{"compound": "TiMnGaC", "space_group": "P63mc", "system": "(10-10) surface, 7.7 Å film", "method": "DFT (PBEsol)", "nearest-neighbor distance averaged over all atoms [Å]": 2.095, "film thickness (nucleus to nucleus) [Å]": 6.899, "minimum interatomic distance [Å]": 1.868}
{"compound": "Hg₂Cd₂Se₃Te", "space_group": "P1, no. 1", "system": "neutral selenium vacancy (V_Se) (site 3 of 3), 32-atom cell, chemical potentials of the pure elements", "method": "PET-OMat-S+D3(BJ) (machine-learned potential)", "defect formation energy [eV]": 1.3}
{"compound": "Zn₆SeTe₅", "space_group": "Cm, no. 8", "system": "gold atom occupying a zinc lattice site (Au_Zn) (site 3 of 6), 1 out of 18", "method": "HSE06 hybrid DFT", "theoretical maximum gap around the Fermi energy [eV]": 1.569, "theoretical ε(lowest unoccupied) − ε(highest occupied) [eV]": 0.000}
{"compound": "GaIn₂Te₂Se", "space_group": "C2, no. 5", "system": "iodine atom occupying a selenium lattice site (I_Se), 1 out of 5", "method": "r2SCAN+D3(BJ)-ATM+SOC", "remark": "doubtful: it includes the strain energy of another functional's geometry", "ΔE_sub [eV]": 0.2}
{"compound": "Ga₂In₂S₃Se", "space_group": "Cm, no. 8", "method": "PET-MAD-S 1.6+D3(BJ) (machine-learned potential)", "cell volume per atom [Å³ per atom]": 25}
{"compound": "CoTi", "space_group": "Cmcm, no. 63", "method": "HSE06 hybrid DFT", "density of states within about 0.2 eV of the Fermi energy [states/eV per atom]": 0.212}
{"compound": "Sn₂Pd₂La", "space_group": "C2/m, no. 12", "system": "(0 1 0) face, 10.2-Å-thick slab", "method": "vdW-DF-C09", "theoretical bandgap [eV]": 0.0}
{"compound": "Al₃Cu₂Ba", "space_group": "P6/mmm, no. 191", "method": "r2SCAN meta-GGA", "lattice parameter a [Å]": 5.670, "unit-cell parameter c [Å]": 4.133}